Simulation summary

optB88-vdW//rev-vdW-DF2 run on reaction ring-C6* → chain-C6* on Si-terminated tetragonal MoSi2(112), chain-C6: a chain of bare carbon atoms, ring-C6: a ring of bare carbon atoms (remark: not checked against measurements; a pose that displaces a surface atom is lower) finished: ΔE_rxn (species adsorbed separately) = -2.11 eV
ωB97M-V//ωB97X-D3(BJ) run on gas-phase elimination of atomic chlorine from TiCl2Br⁺ yielding TiClBr⁺ (remark: not checked against measurements; unsure, as CCSD(T) disagrees) finished: E_diss at 0 K = 3.38 eV
scalar-relativistic Hartree-Fock run on isolated system of one neutral cesium atom and one neutral tungsten atom, lowest electronic state found, head-on collision, by centre-of-mass energy (remark: not checked against measurements) finished: closest-approach distance at 300 eV = 1.026 angstrom, closest-approach distance at 1000 eV = 0.761 angstrom, closest-approach distance at 3000 eV = 0.559 angstrom
ωB97M-V//ωB97X-D3(BJ) run on the reactant complex of the gas-phase abstraction Ru(PhEt)(chd) + H → Ru(cyclo[C(CH2CH2)CHCHCHCHCH])(chd) + H2, doublet; PhEt: ethylbenzene, chd: 1,3-cyclohexadiene (remark: not checked against measurements) finished: relative enthalpy at 298 K (vs. separated reactants) = 2.5 kJ mol⁻¹
r2SCAN meta-GGA run on amorphous In-Ga-Zn oxide (In:Ga:Zn = 10:1:1), In atom (bonded to 6 O at 2.01 to 2.56 Å), defect-free, quenched sample 4 (remark: such values missed their lab check, which had only other elements; a learned potential made the glass) finished: ¹¹⁵In quadrupolar coupling constant C_Q = 323 MHz, ηQ = 0.89
HSE06-D3(BJ)//r2SCAN+rVV10 run on silicon (100) surface in the 2×1 reconstruction with one hydrogen atom at each end of every dimer, etch step (*Si)2(*SiH)SnF + HF(g) → (*Si)2SnF2 + *SiH2 (HF breaking the Sn-Si dimer bond; Sn in place of the reacting Si atom), 1.18 nm² cell (remark: r2SCAN+rVV10 missed its lab check on barriers) finished: forward barrier from the adsorbed state = 1.46 eV, energy of the transition state with respect to the infinitely separated reactants = 0.90 eV, backward activation energy Ea,b = 1.26 eV
r2SCAN+rVV10 run on CH3-terminated α-cristobalite SiO2(101) (4.9 Si-CH3/nm²), C atom (in C2H6N; bonded to 3 H and N; 4.6 Å above the adsorbate-free surface's top heavy atom; one of 2 alike) of reacted Sn(NMe2)4 (split into C7H21N3Sn (with CH3 from the slab, with no bond to the surface) and C2H6N (on Si)), coverage 0.61 per nm² (remark: other products may be lower) finished: smallest bonded C–H distance = 1.09 angstrom, C-H bond length (max) = 1.10 angstrom, carbon–nitrogen bond length = 1.46 angstrom
PBEsol on rescaled r2SCAN geometries run on Ru (P63/mmc), free-standing 0.62 nm diameter [2-1-10] nanowire, 6 atoms per repeat (remark: not checked against measurements) finished: formation energy per atom relative to the parent bulk crystal at 0 K = 1.916 eV per atom, excess energy normalized by the nominal surface area at 0 K = 3.54 J/m2
HSE06 hybrid DFT run on interstitial O in a Pt(111)/m-HfO2(010)/Pt(111) stack, 1.9 Å from the electrode's outer plane at interface 1, 9.4×10¹³ per cm² (remark: one site in one model; run without spin; only its sign was checked against measurements) finished: ΔΦe, positive for increasing effective work function = 0.25 eV
PBEsol on r2SCAN geometries run on hexagonal zirconium (Zr) (P6_3/mmc, hexagonal), Ta in solid solution (remark: the same calculation in r2SCAN missed its lab check on differences between solutes) finished: activation energy for vacancy-mediated diffusion at equilibrium, referenced to the most stable site = 2.95 eV
LAK run on orthorhombic ZnNi3La3 (Cmcm, orthorhombic), r2SCAN structure, axes a < b < c finished: average carrier speed at the Fermi level = 3.16 ×10⁵ m/s
r2SCAN-D4/SMD//B3LYP-D4 run on aqueous cleavage of the B-O bond of [B(OH)F2-OSiH3]⁻ (a cluster model of borosilicate glass) by acid hydrolysis with H3O⁺, 3 further explicit waters, etchant at 1 mol/L, dissociative path (remark: this method missed its lab check; rough, as its top isn't a saddle) finished: Gibbs free energy barrier at 25 °C (largest rise from the reactants or any preceding minimum) = 51.7 kJ mol⁻¹, per-bond log10 TST rate (rate in s⁻¹) for 1 M etchant at T = 25 °C = 3.7